* Ir3MnLa2 (space group R-3m), neutral vacancy on the Ir sublattice (V_Ir), relative to the pure elements, supercell of 24 atoms: DFT (r2SCAN) energy of formation 2.3 eV
* Ta2WMoS8 (space group P3m1), V substituting for Ta (site 1 of 2), 1 in 6: r2SCAN+rVV10 (remark: doubtful: the run may have ended in a false, metastable or unconverged electronic or spin state) mean density of states in a window of roughly ±0.4 eV centred on EF 0.211 states/eV per atom, spin polarization near the Fermi level -1.47 %, total spin magnetic moment of the cell 1.727 μB
* GaCuMn (space group P-6m2), (11-20) surface plane, 6.1 Å slab: AM05 (remark: doubtful: it includes the strain energy of another functional's geometry) surface energy per unit area 1.9 J/m2
* SnY2N (space group P6_3/mmc), (11-20) surface plane, 8.7 Å slab: DFT (LDA) (remark: doubtful: it includes the strain energy of another functional's geometry) surface energy per unit area 1.5 J/m2
* AlInSc, film, in (11-20) orientation,, approx. thickness 14 Å, Cd instead of the outermost Al: DFT (PBEsol) average nearest-neighbor distance 2.840 Å, distance between the outermost atomic planes 12.44 Å, distance from a substituted site to the nearest host atom in the film 2.883 Å
* CeTeF (space group P4/nmm): DFT (PBEsol) volume 22 Å³ per atom
* hexagonal Ti5Si3, substitutional Pb on the Ti site (Pb_Ti) (8-fold site), on 1 of 30 sublattice sites: DFT (PBEsol) mean density of states in a window of roughly ±0.4 eV centred on EF 0.739 states/eV per atom
* RuCo5Ge2Si (space group Amm2): optPBE-vdW mean density of states in a window of roughly ±0.4 eV centred on EF 1.241 states/eV per atom, spin polarization near the Fermi level -56.29 %, maximum spin magnetic moment on a single atom 1.136 μB, ΔE_mix vs. P-62m Ru6Ge2Si and P-62m Co6Ge2Si 6.013 meV per atom
* Sc2PBi (space group P6_3/mmc), substitutional Sb on the Bi site (Sb_Bi), on 1 of 8 sublattice sites: DFT (LDA) (remark: doubtful: it includes the strain energy of another functional's geometry) ΔE_sub -0.4 eV
* ZnPS3, two-dimensional structure: HISS conduction band minimum below the vacuum level 2.8 eV
* AlMo2C (space group R3m), substitutional B on the C site (B_C), 25% B-doped: hybrid DFT (HSE06) mean density of states in a window of roughly ±0.4 eV centred on EF 0.379 states/eV per atom
* RuSr3NaO6 (space group R-3c), substitutional Rh on the Ru site (Rh_Ru), on 1 of 4 sublattice sites: r2SCAN+D3(BJ) (remark: not the ground state; doubtful) computed widest gap in the density of states around EF 0.782 eV, computed ε(lowest unoccupied) − ε(highest occupied) 0.203 eV